Simulation summary

monoclinic C$_{2}$H$_{2}$N$_{6}$O$_{4}$ [P2$_{1}$/c, #14], at 2 GPa by LDA (remark: doubtful) => CBM effective mass 5.67 mₑ
orthorhombic C$_{2}$HCl$_{5}$ [Pnma, #62], at 1 GPa by r²SCAN+D3(BJ) => CBM effective mass 1.95 mₑ
triclinic C$_{4}$H$_{4}$GaI$_{3}$N$_{2}$ [P$\bar{1}$, #2], -0.8% biaxial strain in the (001) plane by LDA (remark: doubtful) => CBM effective mass 5.61 mₑ
trigonal LaHfBiO$_{6}$ [P312, #149] by PBEsol => CBM effective mass 0.56 mₑ
PbCdTe2 [P-4m2] by PBEsol => CBM effective mass 0.72 mₑ
β-krypton difluoride, at 3 GPa by GLLB-SC (remark: doubtful) => CBM effective mass 1.30 mₑ
rhombohedral MnTiCl$_{6}$ [R$\bar{3}$, #148] by r2SCAN (remark: doubtful) => CBM effective mass 1.60 mₑ
C5H4N2O2 [P21/m], at 1 GPa by HSE06+D3(BJ) => CBM effective mass 2.51 mₑ